First-principles data

GGA-PBEsol gives the point defect Se(I) (next to 2 Ga, 3 K and 1 Na) in potassium sodium gallium iodide K2NaGaI4 [P2/m] (dopant: Se, 12.5%) a total magnetization of the cell of 0.969 Bohr magnetons and a maximum spin magnetic moment on a single atom of 0.245 Bohr magnetons. PBEsol+SOC predicts that the point defect Ta(Y) in 2H-YCuO2 [P63/mmc] (dopant: Ta, 12.5%) (remark: doubtful) has a total magnetization of the cell of 0.219 Bohr magnetons, a maximum spin magnetic moment on a single atom of 0.281 Bohr magnetons and a magnitude of the largest atomic orbital magnetic moment of 0.001 Bohr magnetons. BLYP gives a neutral Li-on-Sn antisite in Li2SnF6 [P42/mnm] (36-atom cell) a total magnetization of the cell of 3 Bohr magnetons and a maximum spin magnetic moment on a single atom of 0.530 Bohr magnetons. r2SCAN+D3(BJ) gives Si substituting for S (4-fold site) in Bi2OS2 [Cmme] (1 in 12) (remark: doubtful: the moment doesn't fit the electron count, so bands are partly filled on this k-mesh) a total magnetization of the cell of 1.375 Bohr magnetons and a maximum spin magnetic moment on a single atom of 0.510 Bohr magnetons. r²SCAN predicts that Cd substituting for Tl in KTl2TaSe4 [I-42m] (25% Cd) (remark: doubtful) has a total magnetization of the cell of 1 Bohr magnetons and a maximum spin magnetic moment on a single atom of 0.355 Bohr magnetons. r²SCAN predicts that N substituting for O (3-fold site) in MgNi4O8 [R-3m] (12.5% N) (remark: doubtful: the moment doesn't fit the electron count, so bands are partly filled on this k-mesh) has a total magnetization of the cell of 1.194 Bohr magnetons and a maximum spin magnetic moment on a single atom of 1.073 Bohr magnetons. GGA-PBEsol predicts that the neutral point defect V(Mn) in K4MnCl6 (potassium hexachloromanganate(II)) [Im-3m] (periodic cell with 44 atoms) has a total magnetization of the cell of 13 Bohr magnetons and a maximum spin magnetic moment on a single atom of 4.125 Bohr magnetons. r2SCAN+rVV10 predicts that Ge substituting for Bi in BiAlO3 [P4mm] (1 in 8) has a total magnetization of the cell of 1 Bohr magnetons and a maximum spin magnetic moment on a single atom of 0.217 Bohr magnetons. SCAN+rVV10 gives the neutral point defect V(N) (site 5 of 6) in gallium aluminum nitride GaAl5N6 [Amm2] (periodic cell with 48 atoms) a total magnetization of the cell of 0.999 Bohr magnetons and a maximum spin magnetic moment on a single atom of 0.070 Bohr magnetons. GGA-PBEsol gives the point defect Fe(In) (site 5 of 6) in ordered InP0.625As0.375 [Cm] (1 out of 16) (remark: doubtful: the moment doesn't fit the electron count, so bands are partly filled on this k-mesh) a total magnetization of the cell of 4.111 Bohr magnetons and a maximum spin magnetic moment on a single atom of 2.964 Bohr magnetons. r2SCAN+rVV10 gives the point defect W(Al) (4-fold site) in brownmillerite-type dicalcium aluminate (1 out of 8) a total magnetization of the cell of 1 Bohr magnetons and a maximum spin magnetic moment on a single atom of 0.399 Bohr magnetons. MVS predicts that S substituting for N in Y4AlSiNO8 [P21/c] (1 in 4) has a total magnetization of the cell of 1.011 Bohr magnetons and a maximum spin magnetic moment on a single atom of 0.105 Bohr magnetons. GGA-PBEsol predicts that Hf substituting for Ni in Ni [Fm-3m] (1 in 27) (remark: doubtful) has a total magnetization of the cell of 12.71 Bohr magnetons. WC predicts that the neutral point defect V(N) (site 5 of 5) in Al3B2N5 [R3m] (periodic cell with 40 atoms) (remark: doubtful: the moment doesn't fit the electron count, so bands are partly filled on this k-mesh) has a total magnetization of the cell of 0.875 Bohr magnetons and a maximum spin magnetic moment on a single atom of 0.181 Bohr magnetons. r²SCAN gives the neutral point defect V(Br) (3-fold site) in potassium gold bromide KAuBr6 [P-1] (periodic cell with 32 atoms) a total magnetization of the cell of 1 Bohr magnetons and a maximum spin magnetic moment on a single atom of 0.314 Bohr magnetons. r²SCAN gives the neutral point defect Cd(Te) in Cd7Se5Te2 [I-4m2] (periodic cell with 28 atoms) (remark: doubtful: the moment doesn't fit the electron count, so bands are partly filled on this k-mesh) a total magnetization of the cell of 0.751 Bohr magnetons and a maximum spin magnetic moment on a single atom of 0.089 Bohr magnetons. vdW-DF-C09 predicts that the neutral point defect Li(i) in cesium manganese chromium fluoride CsMnCrF6 [P312] (periodic cell with 27 atoms) has a total magnetization of the cell of 25 Bohr magnetons and a maximum spin magnetic moment on a single atom of 4.585 Bohr magnetons. GGA-PBEsol predicts that the point defect Ni(Si) in orthorhombic zinc silicon nitride (1 out of 8) has a total magnetization of the cell of 2 Bohr magnetons and a maximum spin magnetic moment on a single atom of 1.053 Bohr magnetons. r²SCAN gives the point defect Cr(Cd) in wurtz-stannite Cu2CdSiS4 (1 out of 4) a total magnetization of the cell of 4 Bohr magnetons and a maximum spin magnetic moment on a single atom of 3.536 Bohr magnetons. HSE predicts that the neutral point defect Ti(Sr) (site 1 of 2) in strontium titanium tin oxide Sr3Ti2SnO9 [P-3m1] (periodic cell with 30 atoms) has a total magnetization of the cell of 2 Bohr magnetons and a maximum spin magnetic moment on a single atom of 1.448 Bohr magnetons. mBJ gives the point defect Pb(Li) in cation-ordered rocksalt lithium orthoniobate (1 out of 12) a total magnetization of the cell of 1 Bohr magnetons and a maximum spin magnetic moment on a single atom of 0.552 Bohr magnetons. GGA-PBEsol predicts that the point defect S(Br) (site 2 of 2) in RbK2SbBr6 [R3] (1 out of 18) has a total magnetization of the cell of 1 Bohr magnetons and a maximum spin magnetic moment on a single atom of 0.161 Bohr magnetons. DFT-LDA predicts that the neutral point defect V(Cl) in ZrCl2I2 [P2/c] (periodic cell with 30 atoms) has a total magnetization of the cell of 1 Bohr magnetons and a maximum spin magnetic moment on a single atom of 0.545 Bohr magnetons. r²SCAN gives a neutral Cd vacancy (site 1 of 2) in Cd2AlBiO6 [R3] (40-atom cell) a total magnetization of the cell of 2 Bohr magnetons and a maximum spin magnetic moment on a single atom of 0.193 Bohr magnetons.